Calculated properties

initially bare bixbyite In2O3(111), after replacing 5.1 O per nm² by 2 F each (1.78 nm² cell) was studied in r2SCAN+rVV10 (remark: a rebuilt layer, which a real surface needn't reach; from a provisional projection), where its mean F-In ICOHP (added F bonded to 2 In) equals -3.34 eV and its mean F-In bond order ICOBI (added F bonded to 2 In) equals 0.33.